Calculated properties

Formula & Space group & System & Functional & Result \\
\hline
chalcopyrite CuInSe$_{2}$ (110) surface & - & 4.1 Å thick film & PET-OMAD-S (machine-learned potential) & γ$_{surf}$ 0.34 J m⁻² \\
L10 TiAl & - & - & PET-OMAD-S (machine-learned potential) & average volume per atom 15.8 Å³/atom \\
FeB$_{4}$ (010) surface & No. 58 & 5.3 Å thick film & DFT-PBEsol & mean nearest-neighbour distance 1.730 Å; film thickness (nucleus to nucleus) 4.646 Å; minimum nearest-neighbour distance 1.619 Å \\
Ge$_{2}$SiC (100) surface & No. 31 & 7.7 Å thick film & PET-MAD-S 1.6 (machine-learned potential) & γ$_{surf}$ 1.11 J m⁻² \\